Computed values

Within r2SCAN, NaLi2Zr3Rh3Sn3 (space group Imm2) is found to have a lowest zone-center optical phonon frequency (negative if imaginary) of 98.88 1/cm.